hexagonal Nd-Al-Bi compound NdAlBi2 (P6/mmm, hexagonal) by r2SCAN+rVV10 (remark: 4f moments left out) -> magnetic moment 0.00 μB/atom
rhombohedral Cr-Co-Ga compound Cr4Co7Ga3 (R-3m, rhombohedral) by r2SCAN -> shear modulus 101 GPa, Young's modulus 262 GPa
rhombohedral magnesium tungsten nitride (MgW3N6) (R3m, rhombohedral) by r2SCAN -> shear modulus 229 GPa, Young's modulus 556 GPa
ScFeIr2 (Fm-3m) by r2SCAN -> formation energy -0.57 eV/atom
trigonal gallium niobium nitride (GaNb3N6) (P-3m1, trigonal) by r2SCAN -> volume 12.1 Å³/atom
scheelite-type MoBaO4 by r2SCAN -> shear modulus 26 GPa, Young's modulus 68 GPa
monoclinic Ti-Mn compound Ti5Mn4 (C2/m, monoclinic), double counting: fixed, bands: pbesol, kelvin: 600 by PBEsol+DMFT at 600 K with a fixed double counting, paramagnetic -> paramagnet's gap by DMFT 0.0 eV, mass enhancement by DMFT 1.40, electronic heat capacity coefficient γ by DMFT, per formula unit 40.9 mJ/(mol K²), paramagnet's largest lasting local moment along one axis by DMFT 0.90 μB, largest instantaneous local moment along one axis by DMFT 2.26 μB
Mg3GePo4 (Pm-3m) by r2SCAN -> formation energy -0.49 eV/atom